DFT (r2SCAN) gives one bromine atom introduced into the amorphous Ti42Si8N50 structure (in one cell, at the most stable site, with nearby atoms Ti 2.49, Ti 2.55, Ti 2.71, Ti 2.72, Si 2.75, N 2.78 Å away, without zero-point energy) (remark: not checked against measurements; the glass itself settled at a site, which makes this unsure; a most stable site has a host atom moved to another place, and a lower one may have been missed; a learned potential made the glass) an energy of solution per solute atom at the most favorable site with respect to gas-phase Br2 of -1.03 eV. hybrid DFT (HSE06) gives a complex of a substitutional In impurity at the Ga site and an O self-interstitial in β-Ga2O3 (charge -1, spin 1/2, on the Ga site with 6 O at a mean 2.00 Å, about C1 symmetry, nucleus: O with 3 Ga at 1.86 to 1.92 Å, 2.15 Å from the atom with the most spin) (remark: this charge is never the stable one) a ¹⁷O isotropic hyperfine coupling constant of -57.5 MHz, an A_dip(¹⁷O) (A∥ = A_iso + 2A_dip) of -29.7 MHz, an e²qQ/h for ¹⁷O of 3.90 MHz, a quadrupolar asymmetry parameter ηQ of 0.23, an integrated spin magnetization in the atom's Voronoi volume of 0.165 electrons and a Ns↑ − Ns↓ in the atom's PAW sphere of 0.008 electrons. transition-state theory on r²SCAN+rVV10 predicts that the reaction SiCl4(g) → SiCl3* + Cl* (dissociative adsorption; SiCl3 goes to the Ge rest atom and Cl to the Ge adatom) at an adatom and the nearest rest atom (bare Ge and bare Ge) on clean adatom-covered Ge(111)-(2×2) surface (cell cross-section 1.66 nm² parallel to the surface) (remark: this method missed its lab check on barriers) has a log10 of the gas-surface reaction rate in s⁻¹ per free site at a reactant gas pressure of 1 Torr and 300 °C of -0.5, a log10 of the gas-surface reaction rate in s⁻¹ per free site at a reactant gas pressure of 1 Torr and 400 °C of -0.2, a log10 of the gas-surface reaction rate in s⁻¹ per free site at a reactant gas pressure of 1 Torr and 500 °C of 0.0, a log10 of the surface reaction rate constant in s⁻¹, starting from the adsorbed state, at 300 °C of 6.5, a log10 of the surface reaction rate constant in s⁻¹, starting from the adsorbed state, at 400 °C of 7.3 and a log10 of the surface reaction rate constant in s⁻¹, starting from the adsorbed state, at 500 °C of 7.8. ωB97M-V/SMD//B3LYP-D4 predicts that the aqueous cleavage of the Si-C bond of Si(OH)3-CH3 (a cluster model of a low-k organosilicate) by HF2⁻ (6 further explicit waters, etchant at 1 mol/L, associative path) (remark: this method missed its lab check) has an activation free energy at 25 °C (largest rise from the reactants or any earlier minimum) of 149.1 kJ/mol, a log10 of the Eyring rate constant per bond (s⁻¹) at 25 °C and 1 M etchant of -13.3 and a log_10 of the second-order transition-state theory rate constant per bond in M⁻¹ s⁻¹ (25 °C, dilute limit) of -13.3. DD-PBE0 on HSE06 geometries predicts that B on Si's site next to interstitial Ni in diamond cubic Si (space group Fd-3m) (charge 0, spin 1/2, about Cs symmetry) (remark: another electronic state than HSE06's) has a total boron spin population of 0.01 electrons, a total nickel spin population of 0.17 electrons and a total silicon spin population of 0.82 electrons. HSE06 ΔSCF on r²SCAN geometries gives a complex of a substitutional P impurity at the Si site and an O monovacancy in tetragonal HfSiO4 (space group I41/amd, no. 141) (charge -3, atom: O with 1 P at 1.71 Å and 2 Hf at 2.14 to 2.31 Å, 1.5 Å from the defect) (remark: such values missed their lab check) an EB(O 1s) − EB(O 1s, perfect crystal) of -1.49 eV. r²SCAN+rVV10 gives a free-standing (101) film of 6 cation layers cut from tetragonal (P42/nmc) Hf0.5Zr0.5O2 (indexed on a 3.6 × 3.6 × 5.2 Å cell, Hf and Zr in alternate planes, bare, doped with 2 Nd for Hf and 1 O vacancy per 45 Å² cell, dopants in the outermost cation layer) (remark: not checked against measurements; the doped film is only metastable) an average bond-vector change from doping in cation layer 1, counting from the doped side of 0.43 Å, an average bond-vector change from doping in cation layer 2, counting from the doped side of 0.43 Å, an average bond-vector change from doping in cation layer 3, counting from the doped side of 0.10 Å, an average bond-vector change from doping in cation layer 4, counting from the doped side of 0.03 Å, an average bond-vector change from doping in cation layer 5, counting from the doped side of 0.01 Å and an average bond-vector change from doping in cation layer 6, counting from the doped side of 0.01 Å. DFT (PBEsol) gives antipolar orthorhombic (Pbca) Hf0.5Zr0.5O2 with Ti on 12.5% of the cation sites (clamped to the polar phase's (001) plane at -2% biaxial strain, in its own lowest orientation, one quasi-random Hf14Zr14Ti4O64 cell) (remark: not checked against measurements) a smallest pseudocubic lattice constant of 4.892 Å, an intermediate pseudocubic lattice parameter of 5.121 Å and a maximum pseudocubic lattice parameter of 5.200 Å. PBEsol ΔSCF on r²SCAN+rVV10 geometries predicts that a surface O atom (bonded to 3 Hf, and to Ti of the adsorbate; 3.2 Å below the adsorbate-free surface's top heavy atom) beside intact adsorbed TiCl4 on amorphous HfO2 with a surface fluorine density of 6.7 nm⁻² (adsorbed at a surface density of 0.84 × 10¹⁴ per cm²) (remark: its lab check passed, but had no case like this; one small patch, and a learned potential made the glass; the surface is metastable, as it has a lower form; a bond of the surface opens) has an EB(O 1s) (adsorbate-free surface E_vac = 0, calibrated to one experimental line) of 536.00 eV and an O 1s CLS relative to the substrate component of 0.22 eV. r²SCAN+rVV10//rev-vdW-DF2 gives SiBrI adsorbed on Mo/Si-terminated tetragonal MoSi2(110) (remark: the same calculation in rev-vdW-DF2 missed its lab check; some starts fell apart, so it may be short-lived) a formation energy (gas-phase reference states: HBr, SiH4, HI, H2) of -3.29 eV. r²SCAN-D4//ωB97X-D3(BJ) predicts that the gas-phase dissociative ionization e⁻ + Hf(SiH3)(NMe2)3 → Hf(SiH3)(NMe2)2⁺ + NMe2 + 2 e⁻ (remark: not checked against measurements) has a thermochemical reaction threshold ΔE(0 K) of 9.89 eV. DFT (r2SCAN) predicts that a Zn atom (bonded to 4 O; 3.72 Å from the defect) at interstitial H (charge -1; as a hydroxyl; nearest metals Zn at 2.3 Å, Ga at 2.6 Å, In at 2.7 Å, In at 2.7 Å and In at 2.8 Å) in a-InGaZnO (In:Ga:Zn = 1:2:1) (remark: such values missed their lab check; a learned potential made the glass; metals trap two of the electrons, and in HSE06 such forms are almost never as stable as charge +1; includes a lasting rearrangement of the glass) has a ⁶⁷Zn C_Q of 17.1 MHz and a ηQ of 0.65. HSE06-D3(BJ)//r²SCAN+rVV10 predicts that the reaction O-H* + Si3H8 → O-SiH2(SiH3)* + SiH4 (first ligand exchange) on α-cristobalite SiO2(101) with 4.9 single silanols per nm² (1.63 nm² cell) has a calculated initial band gap Eg of the thin slab with its surface states of 7.75 eV, a vacuum-aligned highest occupied eigenvalue of the initial slab of -9.19 eV, a slab LUMO energy relative to vacuum before the reaction step of -1.44 eV, a calculated thin-slab band gap including surface states at the transition state of 4.61 eV, a calculated thin-slab Eg including surface states after reaction and desorption of any gaseous byproduct of 6.47 eV and a position of the slab's highest filled level on the vacuum scale following the reaction and release of any volatile product of -7.78 eV. ωB97M-V/SMD//B3LYP-D4 gives the first TS of Si-N bond scission by H3PO4 in aqueous solution (SiF3-N(SiH3)2 cluster model of silicon nitride) (1 further explicit water, etchant at 1 mol/L, associative path; at this point: Si-O forms) a Wiberg bond index (WBI) for the Si-N bond to the departing group of 0.81, an IAO partial charge of the central Si of 2.02 e, an IAO charge on the leaving N of -1.35 e and a Wiberg bond index of the forming Si–O bond of 0.17. r²SCAN on HSE06 geometries gives a complex of a substitutional Ta impurity at the Zr site and a substitutional Y impurity at the Zr site in monoclinic ZrO2 (space group P21/c, no. 14) (charge -1, spin 1/2, about C1 symmetry, nucleus: O with 1 Ta at 2.03 Å and 2 Zr at 2.09 to 2.15 Å, 2.03 Å from the atom with the most spin) (remark: in a test radical the isotropic part was over 25% off the all-electron value) a ¹⁷O isotropic hyperfine coupling constant of 0.68 MHz and an A_dip(¹⁷O) (A∥ = A_iso + 2A_dip) of -2.27 MHz. ωB97X-D3(BJ) gives gaseous MgPhCl⁺ (doublet, rearranged, cation of: chloro(phenyl)magnesium) a Hirshfeld charge on Mg of 0.64 e, a Hirshfeld charge on Cl of -0.30 e, a Mg Hirshfeld spin population of 0.01 and a Cl Hirshfeld spin population of 0.00. DD-RSH-CAM gives a Ru interstitial in orthorhombic ordered Mg0.5Zn0.5O (space group Pmc21, no. 26) (alloy with ordered site occupancies) (remark: a lower state may be missing; a charge may not be stable; this method missed its lab check) a max. stable charge state q of 5 e. ωB97M-V//ωB97X-D3(BJ) gives gaseous Cr(CO)4(N2)⁺ (quartet, cation of: tetracarbonyl(dinitrogen)chromium) (remark: a ground state's spin is unsure) an electronic energy of the S = 1/2 state relative to the S = 3/2 state of 0.24 eV. rev-vdW-DF2 on r²SCAN+rVV10 geometries predicts that one F atom on free-standing graphene with a six-atom hole (one ring) whose 6 rim atoms each carry one F (where it lands) has a total magnetization of 0.72 μB. TASK on r²SCAN+rVV10 geometries predicts that the Ru/o-ZrO2/Ru stack in short circuit ((111)-oriented Pca2_1 film, (0001)-oriented metal) (6 cation planes thick, hcp Ru strained to fit the film, abrupt single-domain model, polarization counted from cubic fluorite, with 1/2 O added and 1/2 H added for each outermost cation at its top interface, polarized away from the top interface) (remark: not checked against measurements) has an n-type Schottky barrier shift at the top interface with respect to the stoichiometric case of 0.41 eV. rev-vdW-DF2 predicts that SiI2OCH(CH2N(CH3)2)(CH3)* on NiSi(010), Ni/Si termination, axis setting b < a < c (remark: the surface itself rearranges) has an intramolecular O–Si bond length of the adsorbed species of 1.67 Å and a maximum Si–I bond distance in the adsorbate of 2.62 Å. LAK on r²SCAN geometries predicts that a Ga atom (with a share of the trapped electrons; neighbours O at 1.88, 1.91, 1.95 and 2.11 Å; nearest metal Ga at 2.49 Å; 2.09 Å from the defect) at an O vacancy holding one H (charge -1; as H on metal; the missing O was bonded to 2 In and 2 Ga; nearest metals In at 1.9 Å, Ga at 2.1 Å, In at 2.2 Å, Ga at 2.3 Å and Ga at 3.4 Å) in a-InGaO (In:Ga = 2:1) (remark: such values missed their lab check; a learned potential made the glass; it may ionize in a larger cell; metals trap two of the electrons, and in HSE06 such forms are almost never as stable as charge +1; includes a lasting rearrangement of the glass) has a nuclear quadrupole coupling constant C_Q of ⁷¹Ga of -17.9 MHz and a ηQ of 0.65. ωB97M-V/SMD//B3LYP-D4 gives the aqueous cleavage of the Si-P bond of SiH2(OH)-PH2 (a cluster model of phosphorus-doped silicon) by F⁻ with NH4⁺ (associative route in 1 M pre-associated etchant with 3 extra explicit solvent waters, an alternative to the lowest-lying route located) (remark: this method missed its lab check) an activation free energy at 25 °C (largest rise from the reactants or any earlier minimum) of 47.7 kJ/mol. harmonic transition-state theory on rev-vdW-DF2 predicts that the reaction MoO(acac)2(OH)* + H* → MoO(acac)2* + H2O* on Mo(111) (acac: acetylacetonate) (remark: this method missed its lab check on barriers; close to its periodic image, so may depend on the cell's size; the barrier may be far too high, as the path may not begin at the reactant's lowest pose; only an estimate, as no saddle converged) has a common logarithm of the rate constant of the forward reaction in s⁻¹ per site, at 200 °C and unit coverages of -17.4, a common logarithm of the rate constant of the forward reaction in s⁻¹ per site, at 300 °C and unit coverages of -12.1 and a common logarithm of the rate constant of the forward reaction in s⁻¹ per site, at 400 °C and unit coverages of -8.3. DD-r²SCAN predicts that a complex of a substitutional Fe impurity at the Ga site and a N self-interstitial in wurtzite GaN (space group P63mc, no. 186) (lowest formation energy configuration for each q) (remark: not checked against measurements) has a lowest principal value of the elastic dipole tensor for q = +1, EF = E_VBM (positive = expansive) of 10.3 eV, an intermediate principal value of the elastic dipole tensor (positive = expansive) for charge state +1, Fermi level at the VBM of 14.5 eV and a P1 in the +1 charge state for EF = Ev (elastic dipole principal values ordered P1 ≥ P2 ≥ P3, positive for dilatation of the crystal) of 23.2 eV. r²SCAN ΔSCF on r²SCAN+rVV10 geometries gives a surface O atom (bonded to H and 2 Al; donating an H bond to O; 2.5 Å below the adsorbate-free surface's top heavy atom) beside the adsorbed product of the step O-H* + Si2Cl6 → O-Si(SiCl3)Cl2* + HCl (SiCl3 = trichlorosilyl) on amorphous Al2O3 surface at a coverage of 7.2 OH per nm² (adsorbed at a surface density of 0.90 × 10¹⁴ per cm²) (remark: its lab check passed, but had no case like this; one small patch, and a learned potential made the glass; the surface is metastable, as it has a lower form; the product may have lower forms) an EB(O 1s) (adsorbate-free surface E_vac = 0, calibrated to one experimental line) of 537.66 eV, an O 1s CLS relative to the substrate component of 1.63 eV, an O 1s CLS in the initial-state approximation, relative to the substrate peak of 1.24 eV and an O 1s core-level shift from the substrate line (final-state part only) of 0.39 eV. PBEsol on r²SCAN+rVV10 geometries predicts that a freestanding HfO2 membrane with (-111) faces and 6 cation layers, derived from the monoclinic P21/c polymorph (Hf-site Lu doping in the second metal layer, 2 Lu and 1 vacant O site per 44 Å² of film, uncapped) (remark: not checked against measurements; includes a move of the O vacancy to the surface) has a ΔE_sol for host + bixbyite Lu2O3 → Lu-doped host + monoclinic HfO2 of 0.217 eV per Lu and a doping-induced change in the vacuum level difference (dopant-side surface minus opposite surface) of -0.75 eV. harmonic transition-state theory on rev-vdW-DF2 predicts that dissociation of adsorbed SiH2I2 into SiH2I* and I* on Si-terminated CoSi2(111) bearing 3.6 CO per nm² (1.12 nm² of surface per periodic cell) (remark: this method missed its lab check on clean surfaces' barriers; any barrier to entering the layer is left out) has a log₁₀ of the reaction probability per gas-surface collision at 300 °C, without blocking by the layer of -3.1. r²SCAN+rVV10 gives the reaction In-O + HF → In-F + H-O of one molecule with one In-O bond in amorphous InGaZnO4 (at one 2.13 Å bond picked as typical, with the attacked In bonded to 6 O, and the leaving O to 1 Ga and 2 In at angles of 98° and 136° to the bond, in the product) (remark: a learned potential made the glass; other bonds change too; the molecule falls apart with no barrier; the attacked bond doesn't fully break) an atoms-in-molecules (AIM) charge on the In undergoing attack of 1.97 e, a net atomic charge of the leaving O from Bader analysis of -1.32 e, a QTAIM charge of the molecule's F atom of -0.80 e and a net atomic charge of the transferred H from Bader analysis of 0.62 e. RPBE//rev-vdW-DF2 predicts that the reaction N2H4* → NH2NH* + H* on Ru(0001) precovered with 9.8 CO per nm² (1.02 nm² cell) (remark: any barrier to entering the layer is left out) has an Ea,app (from the gas-phase reactant) of 0.45 eV. r²SCAN+rVV10 predicts that a single Co adatom on Al(111) with Pt in a quarter of its top layer (remark: a lower site may have been missed; the adatom is metastable, as it's lower once it enters or rearranges the surface; functionals disagree on its spin; the added element's arrangement is assumed) has an energy change on exchange with a surface atom of -1.871 eV. rev-vdW-DF2 predicts that C2H2 adsorbed on Al-terminated D023-ZrAl3(110) has a change in zero-point vibrational energy (ZPVE) upon adsorption of 0.08 eV, a net Bader charge of the adsorbate of -2.15 e, a work function change upon adsorption at one adsorbate per 1.47 nm² of -0.15 eV and a highest-frequency harmonic mode of the adsorbate of 2969 1/cm.